Computed values

## TiSnS4 in Cm, No. 8, ultrathin sheet, 3 layers
PBE+D3(BJ) results
remark: doubtful
density of states within about 0.2 eV of the Fermi energy: 0.147 states/eV per atom

## AuSn2 in Fm-3m, No. 225, (111) slab, 15.3 Å film
DFT (PBE) results
remark: doubtful
density of states within about 0.2 eV of the Fermi energy: 0.530 states/eV per atom